Simulation summary

| Crystal | Symmetry | Case | Theory | Remark | Result |
|---|---|---|---|---|---|
| gaseous Zn(allyl)Me | - | name: (allyl)(methyl)zinc | ωB97M-V without VV10//ωB97X-D3(BJ) | not checked against measurements | isotropic static electronic polarizability 11.8 Å^3 |
| RuAl intermetallic | Pm-3m, #221 | Ti-for-Al substitution | DFT-r2SCAN | not checked against measurements | dissolution energy of Ti with elemental bulk Ti and Al as reference states -0.66 eV |
| OSG (SiCOH) with a Si-CH2-Si to Si-O-Si ratio of 1:3 (Si32C16O48H32 cell) | - | reaction Si-C + H2O → Si-OH + H-C of one molecule with one Si-C bond, activated complex formed at one 1.86 Å bond taken as typical, where the attacked silicon bonds to 3 O and 1 C and the departing carbon to 2 H and 2 Si, making angles of 106°, 109° and 117° with the bond | r²SCAN+rVV10 | the glass is a bond-switching model | partial charge of the attacked silicon from Bader analysis 3.20 e; partial charge (Bader) on the leaving C -1.32 e; Bader charge of the molecule-derived O -1.34 e; q_Bader(transferred H) 0.45 e |
| gas-phase reaction InH2(hmds) → InH2 + hmds | - | hmds: bis(trimethylsilyl)amido | a collision-limit estimate on r²SCAN-D4//PBE0-D3(BJ) | not checked against measurements | log10 of an upper bound on the high-pressure rate constant in s⁻¹ at 200 °C -15.7; log10 of an upper bound on the high-pressure rate constant in s⁻¹ at 300 °C -9.6; log10 of an upper bound on the high-pressure rate constant in s⁻¹ at 400 °C -5.4 |
| hydroxylated wurtzite ZnO(0001), OH_br density = 5.6 nm⁻² (br = bridging) | - | reaction O-ZnEt* + O3 → O-Zn(OOOEt)* (oxidant's insertion; following O-H* + ZnEt2 → O-ZnEt* + C2H6; the grafted Zn is bonded to one O and one OH of the surface), 1.08 nm² surface cell | r²SCAN+rVV10 | not checked against measurements; one determinant describes ozone poorly; the polar slab has an unscreened field | ETS relative to separated reactants -1.39 eV; activation energy of the reverse reaction 1.78 eV |
| dried a-SiO2 slab with a free OH coverage of 1.4 nm⁻² and strained Si exposed at the surface | - | F atom (in C5HF6O2; bonded to C; one of 6 alike) of reacted hexafluoroacetylacetone (enol) (split into C5HF6O2 (on Si) and H (on O)), surface coverage 0.69 nm⁻² | PBEsol ΔSCF on r²SCAN+rVV10 geometries | its lab check passed, but had no case like this; one small patch, and a learned potential made the glass; the surface is metastable, as it has a lower form; other products may be lower | EB(F 1s) (adsorbate-free surface E_vac = 0, calibrated to one experimental line) 693.72 eV |
| calcium platinum germanide (CaPt2Ge2) | P4/nmm, #129 | - | DFT-HSE06 | not checked against measurements; the lattice has imaginary phonons at 295 K in one or more functionals | ρλ along the a axis at constant λ 9.88 ×10⁻¹⁶ Ω m²; c-axis ρ₀λ figure of merit in the constant-mean-free-path approximation 51.6 ×10⁻¹⁶ Ω m²; directionally averaged resistivity–mean free path product, constant-λ approximation 13.5 ×10⁻¹⁶ Ω m² |
| AlN(10-10), with one NH2 on each top Al and one H on each top N | - | band of the Al-N stretch of NH2 bonded to Al (mixed with the motion of the slab's own bonds; 2 modes per cell) at the reacting site before the step N-H* + HfCl4 → N-HfCl3* + HCl, 0.9 nm² cell | DFT-PBEsol | - | harmonic band position averaged over modes with intensities as weights 694 cm-1 |